Compound  Space group  Case  Theory  Remark  Result
BGaP2  #156  -  PBEsol  -  lattice constant a 3.488 Å; lattice constant c 5.907 Å; density 3.801 g/cm³; mean distance to the nearest neighbour 2.074 Å; mean distance from Ga to its 4 nearest neighbours 2.268 Å
Cd3HgS2Te2  #156  -  PBEsol  -  density 6.043 g/cm³; mean distance to the nearest neighbour 2.607 Å; lattice constant a 4.358 Å; lattice constant c 14.32 Å; mean distance from S to its 4 nearest neighbours 2.585 Å
HfO4V  #113  2:2 superlattice  PBEsol  -  magnetic moment 0.17 μB/atom
TaS2 (tantalum disulfide)  -  atomically thin sheet, bilayer, 180° twist, S on top of Ta  PBE+D3(BJ)  -  density of states within about 0.2 eV of the Fermi level 0.744 states/eV per atom; binding energy of the two layers 0.506 J/m²
TiZr  #164  2:2 superlattice  PBE  -  theoretical band gap 0.00 eV
CoNiPt  #44  -  LDA  -  magnetic moment 0.94 μB/atom
HfSnGeSiO8  I-4  1 + 1 superlattice  GW (G0W0@PBE)  -  theoretical band gap 4.49 eV
MnCoAs2P2  P2  2 + 2 superlattice  LDA  doubtful: it includes the strain energy of another functional's geometry  formation energy -0.44 eV/atom
Al2AsP  #115  -  GLLB-SC  -  electron effective mass 0.31 m_e
ZrTiGe2  Pmma  -  PBEsol  -  formation energy -0.60 eV/atom
CoNiSi4  #166  -  MACE-MPA-0 (machine-learned potential)  -  volume 13.1 Å³/atom
InGaSe2  -  sheet, two layers, turned 180°, Se over Se  HSEsol  doubtful  electron affinity 4.38 eV
VWGe2Si2  Cmmm  -  PBE  -  volume 14.2 Å³/atom
CoTe2  -  sheet, two layers, parallel, Te over Co  LDA  -  density of states within about 0.2 eV of the Fermi level 0.531 states/eV per atom; binding energy of the two layers 0.495 J/m²
Bi2SSe2  -  atomically thin sheet, bilayer, 0° twist, Se atop Se  HSE06+D3(BJ)  -  ionization potential 6.10 eV
MoSe4W  #187  -  GFN1-xTB (tight binding)  -  hole mass (harmonic mean over directions) 0.674 m_e
AlGaN2  #31  2:2 superlattice  PBEsol+D3(BJ)  -  theoretical band gap 2.60 eV
Ge2P2Te  -  atomically thin sheet  LDA  -  density of states within about 0.2 eV of the Fermi level 0.370 states/eV per atom
PtSe2 (platinum diselenide)  -  atomically thin sheet  PBE  doubtful: it includes the strain energy of another functional's geometry  formation energy -0.38 eV/atom
CN2Nb2Ta2  #119  1:1 superlattice  PBEsol  -  formation energy -0.97 eV/atom
NbTaW4  #67  2:2 superlattice  PBEsol  -  density 17.21 g/cm³; mean distance to the nearest neighbour 2.727 Å; lattice constant a 3.183 Å; lattice constant b 4.521 Å; lattice constant c 27.07 Å; mean distance from Ta to its 8 nearest neighbours 2.775 Å
LaNbO8ScTa  #8  1:1 superlattice  r2SCAN+D3(BJ)-ATM  -  hole mass (harmonic mean over directions) 3.877 m_e
HfMoSi4TiW  #6  2:2 superlattice  PBE  -  formation energy -0.29 eV/atom
N2TiZr  #129  4:4 superlattice  PBE  -  density of states within about 0.4 eV of the Fermi level 0.389 states/eV per atom